First-principles data

r2SCAN run on tetragonal tantalum [P42/mnm, tetragonal], (1 0 0) slab, outermost layer Ta, subsurface 2 Ta finished: surface energy = 2.85 J/m2; vs experiment: Ta (bcc, Im-3m): mean surface energy = 2.8 J/m²
r²SCAN+rVV10 run on C18H36La2O18S6 [P-1, triclinic], (0 1 -1) slab, outermost layer H (out of CH2), subsurface H (out of H2S), a half layer of H, HS (out of H2S), O, CH (out of CH2) and CO finished: surface energy = 0.30 J/m2
r2SCAN run on Gd5Au2Sb [I4/mcm, tetragonal], (1 0 1) slab, outermost layer a half layer of Gd, subsurface Gd and Au finished: surface energy = 1.06 J/m2
r2SCAN run on PrOs4B4 [P42/n], (100) surface, ending in half a plane of Pr over Os finished: surface energy = 2.46 J/m2
r²SCAN+rVV10 run on BiPdTe [P213, cubic], (1 1 0) slab, outermost layer Bi, subsurface BiPd2Te finished: surface energy = 0.84 J/m2
r2SCAN run on AgSnF5 [C2/c], (10-2) surface, ending in F over AgSnF3 finished: surface energy = 0.42 J/m2
r2SCAN run on IrO3 [R-3c], (11-20) surface, ending in 3 O over 2 Ir finished: surface energy = 0.95 J/m2
r2SCAN run on Ba5LaO6 [C2/m, monoclinic], (1 0 -1) slab, outermost layer O, subsurface Ba5LaO4 finished: surface energy = 0.41 J/m2
r2SCAN run on YWN3 [C2/c], (110) surface, ending in half a plane of N over Y finished: surface energy = 1.14 J/m2
r2SCAN run on Fe3B4 [Immm, orthorhombic], (1 1 2) slab, outermost layer B, subsurface FeB finished: surface energy = 1.90 J/m2
r2SCAN run on Nb6Co7 μ phase, (01-12) slab, outermost layer Nb2Co2, subsurface Co finished: surface energy = 2.70 J/m2
r²SCAN+rVV10 run on SrSn4Te5 [Immm, orthorhombic], (0 1 1) slab, outermost layer a half layer of Te, subsurface Sn, Te, Sn, Te and Sr finished: surface energy = 0.41 J/m2
r²SCAN+rVV10 run on ordered AlSb0.5As0.5 [I-42d, tetragonal], (0 0 1) slab, outermost layer a half layer of Al, subsurface SbAs finished: surface energy = 1.11 J/m2
r²SCAN+U run on pyroxmangite (manganese metasilicate) [P-1, triclinic], (0 1 -1) slab, outermost layer O (out of MnSiO4), subsurface Mn, O, MnSiO3 (out of MnSiO4), O, MnSi, MnO2, 2 O, MnSi2O2, O, MnO3 and MnSi2 finished: surface energy = 0.74 J/m2
r2SCAN run on Tm2Cu2In [P4/mbm, tetragonal], (2 0 1) slab, outermost layer Cu, subsurface Tm finished: surface energy = 1.23 J/m2
r2SCAN run on Ta2As [Pnnm, orthorhombic], (0 1 0) slab, outermost layer Ta, subsurface TaAs finished: surface energy = 1.99 J/m2
r2SCAN run on Y5Co5Ga [Cmcm], (001) surface, ending in half a plane of Ga over Co finished: surface energy = 1.39 J/m2
r2SCAN run on tetragonal zinc orthotitanate, (1 1 0) slab, outermost layer a half layer of Zn, subsurface O finished: surface energy = 1.07 J/m2
r2SCAN run on Gd2Cu2Cd [P4/mbm], (100) surface, ending in half a plane of Cd over Cu finished: surface energy = 1.30 J/m2
r2SCAN run on tetragonal MnCuAs [P4/nmm], (001) surface, ending in Mn over As finished: surface energy = 0.81 J/m2
r²SCAN+rVV10 run on ordered Hg0.75Cd0.25Te [Pmn21, orthorhombic], (1 1 0) slab, outermost layer CdTe, subsurface HgTe finished: surface energy = 0.26 J/m2
r2SCAN run on Mg2Au [Pnma, orthorhombic], (2 1 0) slab, outermost layer MgAu, subsurface Mg finished: surface energy = 0.87 J/m2
r2SCAN run on Ti6Ge5 [Ibam], (110) surface, ending in Ge over Ge and Ge finished: surface energy = 1.74 J/m2
r²SCAN+rVV10 run on YAlC [Cmcm, orthorhombic], (0 0 1) slab, outermost layer YAlC, subsurface YAlC finished: surface energy = 1.44 J/m2